Simulation summary

The reaction H* + H* → H2(g) (recombinative desorption) at two top atoms that surface each other across a trough (Ge-H and Ge-H) on H-terminated Ge(110) (1.36 nm² cell) was studied in rev-vdW-DF2//r²SCAN+rVV10 (remark: r2SCAN+rVV10 missed its lab check on barriers), where its activation energy equals 1.47 eV and its E$_{a}$,rev (from adsorbed products) equals 0.11 eV. The reaction C3H7Cl2Si* + H2O → C3H8Cl2Si + OH* at a full inhibitor layer of trichloro(propyl)silane (bound by Si(nPr)Cl3 → SiC3H7Cl2* + Cl*; 2.0 per nm²) on clean (111) facet of Cu (1.48 nm² cell) was studied in rev-vdW-DF2//r²SCAN+rVV10 (remark: r2SCAN+rVV10 missed its lab check on layers' densities and losses; includes a rearrangement of the surface), where its transition-state energy relative to the adsorbed state equals 1.23 eV. Within RPBE//r²SCAN+rVV10, the etch step (*O)2Si(CH3)2 + HF(g) + H2O(g) → (*O)SiF(CH3)2 + *OH + H2O(g) (HF breaking the Si-O back bond, with H2O as the proton's relay) on a-SiO$_{2}$ with Si-CH$_{3}$ species at an areal density of 4.1 nm⁻² (at the Si that starts bonded to O at 1.64, O at 1.65, C at 1.84 and C at 1.85 Å, whose 1.65 Å bond breaks, 1.45 nm² cell) (remark: r2SCAN+rVV10 missed its lab check on barriers; a lower adsorbed state, with the proton already passed, may exist; may include the release of crowding strain; one patch of a glass that a learned potential made; one site of one small amorphous model) is found to have a ΔE‡ relative to the adsorbed reactants of 1.52 eV. Within RPBE//r²SCAN+rVV10, the reaction GeH3* → GeH2* + H* (decomposition of an adsorbed fragment; the group's H moves to a surface Si atom that is three or more bonds from its site, and its Ge atom bonds to a surface Si atom that is bonded to its site) at the two atoms of one dimer (Si-GeH3 and Si-H) on otherwise adsorbate-free Si(001)-2×1 at −1.5% in-plane strain (2.29 nm² cell) (remark: r2SCAN+rVV10 missed its lab check on barriers; a bare dimer is flat rather than buckled in some state; a lower path may exist; its electronic state is in doubt; other bonds change too; the path was followed in a higher electronic state) is found to have an activation energy of 0.89 eV, an activation energy for the back reaction of 0.54 eV and an overall activation energy, largest rise from any state to a later one of 0.89 eV. The reaction N-H* + SiPh(OMe)3 → N-SiPh(OMe)2* + MeOH (SiPh(OMe)3 = trimethoxy(phenyl)silane) on amorphous Si3N4 with 4.3 NH2 and 4.3 NH per nm² (1.16 nm² cell) was studied in rev-vdW-DF2//r²SCAN+rVV10 (remark: r2SCAN+rVV10 missed its lab check on barriers; its edge-sharing tetrahedra may be unusually reactive; one patch of a glass that a learned potential made; the adsorbed and transition states count from slightly different forms of the surface; the slab has a lower form), where its transition-state energy relative to the adsorbed state equals 1.30 eV. Within r²SCAN+rVV10, the reaction O-H* + O-Zr(NMe2)3* → (O)2Zr(NMe2)2* + HNMe2 (later ligand exchange; following O-H* + Zr(NMe2)4 → O-Zr(NMe2)3* + HNMe2; the grafted Zr is bonded to two O of the surface) on m-ZrO$_{2}$($\bar{1}$11) surface hydroxylated with 4.5 bridge-bonded OH per nm² (1.33 nm² cell) (remark: this method missed its lab check on barriers) is found to have an activation energy of 1.20 eV and an E$_{a}$,rev (from adsorbed products) of 0.58 eV. The reaction MoCl5 → MoCl4* + Cl* at a full inhibitor layer of methanethiol (bound by MeSH → CH3S* + ½ H2; 7.8 per nm²) on bare Mo(110) (1.54 nm² cell) was studied in optB88-vdW//r²SCAN+rVV10 (remark: not checked against measurements; an unconfirmed saddle; the adsorbed precursor is ionized, so this holds only at about one per cell), where its transition-state energy relative to the adsorbed state equals 1.46 eV. The reaction H(g) + SiH2Cl* → SiH2* + HCl(g) (abstraction by a radical) at a surface C atom on otherwise H-covered 4H-SiC(000-1) (a neighbouring C bears H, 0.98 nm² cell) was studied in HSE06-D3(BJ)//r²SCAN+rVV10 with a CCSD(T) cluster correction (remark: r2SCAN+rVV10 missed its lab check on barriers), where its barrier height ΔE‡ referenced to the adsorbed reactant state equals 0.84 eV, its energy of the transition state with respect to the infinitely separated reactants equals 0.81 eV, its activation barrier for the reverse reaction, starting from the adsorbed products equals 0.70 eV and its overall activation energy (maximum energy increase from any state to any later state, including desorption) equals 0.84 eV. The reaction O-H* + Ru(cymene)(chd) → O-Ru(chd)(cymene·H)* (Ru(cymene)(chd) = (1,3-cyclohexadiene)(p-cymene)ruthenium) on amorphous HfO$_{2}$ surface bearing 6.7 OH groups per nm² (1.19 nm² cell) was studied in r²SCAN+rVV10 (remark: this method missed its lab check on barriers; a lower path may exist; one patch of a glass that a learned potential made), where its transition-state energy relative to the adsorbed state equals 1.56 eV and its apparent activation energy relative to the separated reactants equals 0.12 eV. Within r²SCAN+rVV10, the etch step (*Ge)SiCl3 → *GeCl + SiCl2(g) (SiCl2 leaving; once the site has reacted with 2 HCl) on Si0.5Ge0.5(100)-(2×1), with one Cl on each dimer atom (at the Si that starts bonded to Cl at 2.03, Cl at 2.03, Cl at 2.04 and Ge at 2.43 Å, whose 2.03 Å bond breaks, whose 2.43 Å bond breaks, 1.22 nm² cell) (remark: this method missed its lab check on barriers; includes the strain of a crowded layer; one random arrangement of the alloy) is found to have an activation energy of 1.96 eV. The etch step CH3F(g) → CH3 (on 1 O) + F (on 1 Ti) (CH3F breaking its C-F bond) on anatase TiO$_{2}$(001) without adsorbates (1.28 nm² cell) was studied in ωB97M-V//r²SCAN+rVV10 (remark: not checked against measurements; a higher saddle may lie on the way; the saddle covers only a later part of the step), where its intrinsic barrier from the adsorbed state equals 1.43 eV and its E$_{TS}$ relative to the separated reactants equals 0.67 eV. The reaction H* + H* → H2(g) (recombinative desorption) at the two atoms of one dimer (Si-H and Si-H) on Si$_{0.75}$Ge$_{0.25}$(001)-(2×1) at the Si in-plane lattice parameter (ε = −1.0%), otherwise clean (2.36 nm² cell) was studied in RPBE//r²SCAN+rVV10 (remark: r2SCAN+rVV10 missed its lab check on barriers; one random arrangement of the alloy), where its activation energy equals 2.29 eV and its E$_{a}$,rev (from adsorbed products) equals 0.68 eV.